Simulation summary

Calculations on amorphous indium gallium zinc oxide (In:Ga:Zn = 2:3:1 in atomic ratio) with interstitial hydrogen with HISS (remark: a learned potential made the glass; the activation energy is too high, to judge by measurements) yield a σ(Em) for long-range migration from the deepest site, over samples, q = +1 of 0.14 eV. Calculations on amorphous indium gallium zinc oxide (In:Ga:Zn = 3:1:1 in atomic ratio) with interstitial hydrogen with hybrid DFT (HSE06) (remark: a learned potential made the glass; the activation energy is too high, to judge by measurements) yield a σ(Em) for long-range migration from the deepest site, over samples, q = +1 of 0.12 eV.